DFT results

Crystal & Symmetry & System & Method & Remark & Result \\
\hline
Lu4AsTe3 & Cmmm & - & r2SCAN+D3(BJ) & - & electronic DOS in a window of about ±0.2 eV centered on the Fermi energy 0.380 states/eV per atom \\
La3BiSe2 & P-3m1 & +1.5% biaxial strain in the (0001) plane & GGA-PBEsol & - & electronic DOS in a window of about ±0.2 eV centered on the Fermi energy 0.497 states/eV per atom; E$_{strain}$ 3.414 meV/atom; direction-averaged in-plane stress σ$_{ip}$ (positive for tension) 1.230 GPa \\
Sc$_{3}$RuRh$_{2}$Ga$_{3}$ & P$\bar{6}$2m, #189 & - & GGA-PBEsol & doubtful & electronic DOS in a window of about ±0.2 eV centered on the Fermi energy 0.745 states/eV per atom \\
AgZn$_{4}$As$_{3}$ & R$\bar{3}$m, #166 & - & SCAN+rVV10 & - & electronic DOS in a window of about ±0.2 eV centered on the Fermi energy 0.089 states/eV per atom \\